Calculated properties

r²SCAN gives BaSr4ZnBeTiN6 (P4/nmm) a magnetic moment of 0.00 μB/atom.

r²SCAN predicts that a tetragonal Pa₄N₅Te₃(001) slab (I4/mmm, tetragonal) has a work function of 6.04 eV.

r²SCAN gives tetragonal W₄Ta₃C₃ (P4/nmm, tetragonal) a calculated band gap of 0.00 eV.

r²SCAN predicts that rhombohedral TiMg₂B₄ (R3̄m, rhombohedral) has a volume of 10.8 Å³/atom.

r²SCAN predicts that tetragonal ZnBa₂N₂ (I4/mmm, tetragonal) has a formation energy of -0.61 eV/atom.

r²SCAN predicts that K2NaSbO4 (P2/c) has a shear modulus of 38 GPa and a Young's modulus of 97 GPa.

r2SCAN+rVV10 predicts that the (001) surface of TiVSe4 (P2/m) has a surface energy of 0.19 J/m2.

r²SCAN gives hexagonal MoLu₃La₃Sb₂ (P6̄2m, hexagonal) a volume of 29.6 Å³/atom.

r²SCAN predicts that CuBS2 (Pna21) has an electronic permittivity by r2SCAN of 7.70.

r2SCAN+rVV10 gives trigonal GeSbAsO₆ (P3, trigonal) a volume of 11.9 Å³/atom.

r²SCAN predicts that a rhombohedral BiSn₂Sr(0001) slab (R3̄m, rhombohedral) has a surface energy of 0.39 J/m2.

r²SCAN gives a monoclinic Ca₂SrO₃(131) slab (C2/m, monoclinic) a surface energy of 0.70 J/m2.

an optimally tuned hybrid (PBE-based) gives orthorhombic Be₂LiBO₄ (Pmn2₁, orthorhombic) a calculated excess of the least direct gap over the band gap, by the optimally tuned hybrid of 0.09 eV, a tuned share of exact exchange at short range of 35.6 % and a spread of the Wannier function that it's tuned on of 0.81 Å².

r2SCAN+rVV10 gives PdSnS (Pca21) a formation energy of -0.57 eV/atom.

r2SCAN+rVV10 predicts that monoclinic LaGeO₂N (C2/c, monoclinic) has a shear modulus of 54 GPa and a Young's modulus of 139 GPa.

r²SCAN predicts that trigonal Ta₂Zr (P3̄m1, trigonal) has a volume of 19.4 Å³/atom.